Simulation summary

CuClI (space group P-1) by PBEsol+DMFT → highest long-lived on-site d-electron moment in the paramagnetic (PM) phase 0.017 μB, largest instantaneous d-electron local moment 0.310 μB, quasiparticle mass enhancement 1.004
monoclinic TaSn2VTe7Se (space group Pm, monoclinic) by PBEsol+DMFT → highest long-lived on-site d-electron moment in the paramagnetic (PM) phase 0.817 μB, largest instantaneous d-electron local moment 2.070 μB, quasiparticle mass enhancement 1.300
AlZr3C2 MAX phase (space group P63/mmc, hexagonal), Mo-on-Al substitution (Mo(Al)), 1 out of 6 by PBEsol+DMFT → highest long-lived on-site d-electron moment in the paramagnetic (PM) phase 0.269 μB, largest instantaneous d-electron local moment 1.846 μB
trigonal Co7Ru5 (space group P3m1, trigonal) by PBEsol+DMFT → highest long-lived on-site d-electron moment in the paramagnetic (PM) phase 0.898 μB, largest instantaneous d-electron local moment 1.673 μB
HfNbMn2 (space group Fm-3m) by PBEsol+DMFT → highest long-lived on-site d-electron moment in the paramagnetic (PM) phase 0.293 μB, largest instantaneous d-electron local moment 1.881 μB
monoclinic MnCaF6 (100) surface (space group C2/m, monoclinic), d_slab = 3.9 Å by PBEsol+DMFT → highest long-lived on-site d-electron moment in the paramagnetic (PM) phase 2.938 μB, largest instantaneous d-electron local moment 3.086 μB
Sr2CoCuP2 (space group P-6m2), (11-20) surface, 3.9 Å film by PBEsol+DMFT → highest long-lived on-site d-electron moment in the paramagnetic (PM) phase 1.891 μB, largest instantaneous d-electron local moment 2.002 μB
orthorhombic Co2YLa (010) surface (space group Amm2, orthorhombic), d_slab = 8.0 Å by PBEsol+DMFT → highest long-lived on-site d-electron moment in the paramagnetic (PM) phase 0.439 μB, largest instantaneous d-electron local moment 1.519 μB, quasiparticle mass enhancement 1.520
FeCo2Pt (space group P4/mmm) by PBEsol+DMFT → highest long-lived on-site d-electron moment in the paramagnetic (PM) phase 2.472 μB, largest instantaneous d-electron local moment 2.745 μB
monoclinic Pt2CuCa7O12 (space group C2, monoclinic) by PBEsol+DMFT → highest long-lived on-site d-electron moment in the paramagnetic (PM) phase 0.858 μB, largest instantaneous d-electron local moment 0.943 μB
cubic TiMnF6 (space group Fm-3m, cubic) by PBEsol+DMFT → highest long-lived on-site d-electron moment in the paramagnetic (PM) phase 4.897 μB, largest instantaneous d-electron local moment 4.908 μB
trigonal PtSnTiSe6 (space group P312, trigonal) by PBEsol+DMFT → highest long-lived on-site d-electron moment in the paramagnetic (PM) phase 0.000 μB, largest instantaneous d-electron local moment 1.420 μB